| crystal | symmetry | system | measured | functional | remark | result |
|---|---|---|---|---|---|---|
| Ba3Zr2SnO9 | P4/mmm | - | - | rigid-ion Morse (force field) | - | elastic constant C44 87.12 GPa; Poisson's ratio (Hill average) 0.254; longitudinal speed of sound in a polycrystal 6.851 km/s; transverse speed of sound in a polycrystal 3.934 km/s; elastic Debye temperature 532.9 K |
| LiTiO3 | P4mm, tetragonal | - | - | MACE-MPA-0 (machine-learned potential) | - | elastic constant C44 6.07 GPa; Poisson's ratio (Hill average) 0.371 |
| NbCrCSi | P4/mmm, tetragonal | - | - | MACE-MPA-0 (machine-learned potential) | - | elastic constant C44 8.99 GPa; Poisson's ratio (Hill average) 0.311 |
| Ni7Au | Fm-3m, cubic | at the lattice parameters of CuNi7 | - | DFT (r2SCAN) | - | elastic constant C44 153.5 GPa; largest spin moment on one atom 0.829 μB; Poisson's ratio (Hill average) 0.333; longitudinal speed of sound in a polycrystal 6.151 km/s; transverse speed of sound in a polycrystal 3.079 km/s; elastic Debye temperature 468.0 K |
| In3GaTeSe3 | P3m1, trigonal | - | - | PBE+D3(BJ) | - | elastic constant C44 8.69 GPa; Poisson's ratio (Hill average) 0.270 |
| rock-salt thorium mononitride | Fm-3m, cubic | - | Debye temperature = 284 K (calorimetric) | DFT (r2SCAN) | - | elastic constant C44 80.26 GPa; Poisson's ratio (Hill average) 0.287; longitudinal speed of sound in a polycrystal 5.119 km/s; transverse speed of sound in a polycrystal 2.798 km/s; elastic Debye temperature 359.4 K |
| CaNi4PbSi2 | P-6m2 | - | - | SevenNet-0 (machine-learned potential) | - | elastic constant C44 20.87 GPa; Poisson's ratio (Hill average) 0.337; longitudinal speed of sound in a polycrystal 4.113 km/s; transverse speed of sound in a polycrystal 2.040 km/s; elastic Debye temperature 268.4 K |
| In2GaP3 | P3m1, trigonal | - | - | PET-OMAD-S (machine-learned potential) | - | elastic constant C44 29.55 GPa; Poisson's ratio (Hill average) 0.289; Vickers hardness (empirical estimate) 5.072 GPa; longitudinal speed of sound in a polycrystal 4.964 km/s; transverse speed of sound in a polycrystal 2.705 km/s; elastic Debye temperature 312.9 K |
| TiSiC2 | P63mc | - | - | PET-MAD-S 1.6 (machine-learned potential) | - | elastic constant C44 71.83 GPa; Poisson's ratio (Hill average) 0.258; longitudinal speed of sound in a polycrystal 9.408 km/s; transverse speed of sound in a polycrystal 5.372 km/s; elastic Debye temperature 783.0 K |
| Ti5C2N3 | R-3m, rhombohedral | - | - | MACE-MPA-0 (machine-learned potential) | - | elastic constant C44 207.9 GPa |
| HfTaCSi | R3m, rhombohedral | - | - | SevenNet-l3i5 (machine-learned potential) | - | elastic constant C44 99.47 GPa; Poisson's ratio (Hill average) 0.302; longitudinal speed of sound in a polycrystal 4.970 km/s; transverse speed of sound in a polycrystal 2.647 km/s; elastic Debye temperature 358.6 K |
| ordered Ta0.5Nb0.5Ru | P4/mmm, tetragonal | - | - | PET-MAD-S 1.6 (machine-learned potential) | doubtful: it relaxed to a cell whose proportions differ from the given one's by over 8% | elastic constant C44 69.23 GPa |
| KPbCl3 | Pm-3m | - | - | DFT (PBEsol) | - | elastic constant C44 3.19 GPa; Poisson's ratio (Hill average) 0.344; longitudinal speed of sound in a polycrystal 3.321 km/s; transverse speed of sound in a polycrystal 1.617 km/s; elastic Debye temperature 165.4 K |
| Sc3HfRu8 | R3m, rhombohedral | - | - | PET-OMat-S (machine-learned potential) | - | elastic constant C44 42.95 GPa; Poisson's ratio (Hill average) 0.385; longitudinal speed of sound in a polycrystal 5.296 km/s; transverse speed of sound in a polycrystal 2.292 km/s; elastic Debye temperature 303.5 K |
| MnMo | Pm-3m | - | - | DFT (LDA) | - | elastic constant C44 89.25 GPa; Poisson's ratio (Hill average) 0.395; longitudinal speed of sound in a polycrystal 6.304 km/s; transverse speed of sound in a polycrystal 2.629 km/s; elastic Debye temperature 380.4 K |
| Li7TaS6 | R3, rhombohedral | - | - | MACE-MPA-0 (machine-learned potential) | - | elastic constant C44 25.25 GPa; Poisson's ratio (Hill average) 0.284; longitudinal speed of sound in a polycrystal 4.885 km/s; transverse speed of sound in a polycrystal 2.681 km/s; elastic Debye temperature 341.2 K |